DFT results

C<sub>5</sub>H<sub>4</sub>Br<sub>2</sub>OS<sub>2</sub> (C2/c), P = 3 GPa / rVV10 / lowest zone-center optical phonon frequency (negative if imaginary) 47.70 cm⁻¹
PtAgCuAl (Pmmm) / PET-MAD-S 1.6 (machine-learned potential) / lowest zone-center optical phonon frequency (negative if imaginary) 86.97 cm⁻¹
C<sub>2</sub>H<sub>4</sub>P<sub>4</sub> (Cc), P = 1.5 GPa / r2SCAN+D3(BJ) / lowest zone-center optical phonon frequency (negative if imaginary) 23.78 cm⁻¹
C18Br6 (Fdd2), at 3 GPa / rVV10 / lowest zone-center optical phonon frequency (negative if imaginary) 21.64 cm⁻¹
CdHg<sub>2</sub>STe<sub>2</sub> (I-4m2) / Stillinger-Weber (force field) / lowest zone-center optical phonon frequency (negative if imaginary) 54.12 cm⁻¹
La2WO6 (Pmn21), -1.5% biaxial strain in the (001) plane / r2SCAN meta-GGA / lowest zone-center optical phonon frequency (negative if imaginary) 39.56 cm⁻¹ / direction-averaged optical dielectric constant 4.337 / static refractive index n(0) averaged over directions 2.083
BiNaO<sub>6</sub>Ti<sub>2</sub> (C2/c) / HISS / lowest zone-center optical phonon frequency (negative if imaginary) 35.71 cm⁻¹
Fe<sub>4</sub>MnTi (F-43m) / SevenNet-0 (machine-learned potential) / lowest zone-center optical phonon frequency (negative if imaginary) 97.63 cm⁻¹
Ir<sub>3</sub>Ru<sub>3</sub>W<sub>2</sub> (P-3m1) / MACE-MPA-0 (machine-learned potential) / lowest zone-center optical phonon frequency (negative if imaginary) 94.18 cm⁻¹
BaFe<sub>2</sub>Si (P6<sub>3</sub>/mmc) / MACE-MPA-0 (machine-learned potential) / lowest zone-center optical phonon frequency (negative if imaginary) 42.89 cm⁻¹
Al<sub>2</sub>Mo (P6<sub>4</sub>22) / GGA-PBEsol / lowest zone-center optical phonon frequency (negative if imaginary) -119.0 cm⁻¹
Cd<sub>3</sub>NiTi<sub>8</sub> (P4/mmm) / PET-OMat-S (machine-learned potential) / lowest zone-center optical phonon frequency (negative if imaginary) 42.38 cm⁻¹
TiS (P63/mmc) / r2SCAN meta-GGA / lowest zone-center optical phonon frequency (negative if imaginary) 244.8 cm⁻¹
C<sub>4</sub>H<sub>12</sub>F<sub>4</sub>O<sub>2</sub>Se<sub>2</sub>Sn<sub>2</sub> (P-1), P = 8 GPa / rVV10 / lowest zone-center optical phonon frequency (negative if imaginary) 74.76 cm⁻¹
Cd<sub>4</sub>S<sub>2</sub>SeTe (P3m1), uniaxial [0001] strain of -3% / GGA-PBEsol / lowest zone-center optical phonon frequency (negative if imaginary) 23.12 cm⁻¹
BFe<sub>5</sub>Ge<sub>2</sub> (I4/mcm) / GGA-PBEsol / lowest zone-center optical phonon frequency (negative if imaginary) -131.4 cm⁻¹
MoTa<sub>4</sub>Zr (Amm2) / MACE-MPA-0 (machine-learned potential) / lowest zone-center optical phonon frequency (negative if imaginary) 66.99 cm⁻¹
Ga2TeSe (P63mc) / PET-OMat-S+D3(BJ) (machine-learned potential) / lowest zone-center optical phonon frequency (negative if imaginary) 17.26 cm⁻¹
Al<sub>2</sub>Bi<sub>3</sub>Ga (P3m1) / PET-OMat-S (machine-learned potential) / lowest zone-center optical phonon frequency (negative if imaginary) 21.05 cm⁻¹
RhRu<sub>6</sub> (R-3m) / PET-OMAD-S (machine-learned potential) / lowest zone-center optical phonon frequency (negative if imaginary) 78.32 cm⁻¹
CuLu<sub>3</sub>Se<sub>7</sub>Sn (P6<sub>3</sub>) / MACE-MPA-0 (machine-learned potential) (remark: doubtful) / lowest zone-center optical phonon frequency (negative if imaginary) 20.23 cm⁻¹
RuTa<sub>7</sub> (Im-3m) / PET-OMat-S (machine-learned potential) / lowest zone-center optical phonon frequency (negative if imaginary) 78.04 cm⁻¹
Ni3P2 (P-4m2) / PET-OMat-S (machine-learned potential) / lowest zone-center optical phonon frequency (negative if imaginary) 123.7 cm⁻¹
NdZnAl (P-62m) / PET-OMat-S (machine-learned potential) / lowest zone-center optical phonon frequency (negative if imaginary) 76.92 cm⁻¹